Calculated properties

According to LDA, cubic CoNi3Al4 (space group Im-3m) has a density of states N(E) averaged over approximately EF ± 0.4 eV of 0.544 states/eV per atom and a largest atomic spin magnetic moment of 0.000 Bohr magnetons. At the PBEsol level, Cu_{Zn} (site 2 of 2) in trigonal HgCdZn2S4 (space group P3m1) (1 of 8 replaced) shows a substitutional energy of 1.60 eV. At the LAK level, the (010) facet of zuktamrurite (FeP2) (8.4 Å slab) (remark: doubtful) shows an electron affinity of 5.33 eV. Measurements on Ru (hcp, P63/mmc) find a longitudinal speed of sound of 6534 m/s and a transverse speed of sound of 3.74 km/s. Measurements on Ru (hexagonal, P63/mmc) find a Debye temperature of 600 K (approximate). At the PET-OMAD-S (machine-learned potential) level, cubic Ru (space group Fm-3m) shows a polycrystalline longitudinal elastic wave velocity vl of 6.913 km/s, a transverse sound velocity vt of the polycrystalline aggregate of 4.038 km/s and a Debye characteristic temperature from elastic data of 561.8 K. At the MACE-MPA-0 (machine-learned potential) level, Zr_{Ti} in orthorhombic HfTiGe2Si2 (space group F222) (1 of 6 replaced) shows a substitutional energy of -0.25 eV. At the r2SCAN level, cubic SrSnO3 (space group Pm-3m) shows a bulk modulus of 167 GPa. According to PBEsol, the (100) surface of NaMnSb (space group P4/nmm) (8.7 Å film) (remark: not the ground state) has a surface formation energy of 0.65 J/m2. According to PBE+D3(BJ), As_{Te} (site 1 of 5) in rhombohedral BiSb3STe5 (space group R3m) (1 of 20 replaced) (remark: doubtful) has a cell length c of 58.57 Å. At the PBEsol level, the rhombohedral Al5As4Sb (11-20) surface (space group R3m) (4.1 Å slab) shows an electron affinity of 3.80 eV. According to LDA, neutral V_{As} in cubic AlAs (cell size N_atoms = 32) (remark: doubtful) has a total spin moment ms of the cell of 0.248 Bohr magnetons and a largest atomic spin magnetic moment of 0.043 Bohr magnetons. At the WC level, orthorhombic Pt3Si2 (space group Cmcm) shows a density of states N(E) averaged over approximately EF ± 0.4 eV of 0.327 states/eV per atom. According to PBE, the orthorhombic Sn3GeSi2 (010) surface (space group Imm2) (6.5-Å-thick slab passivated with hydrogen) has an electron affinity of 3.98 eV.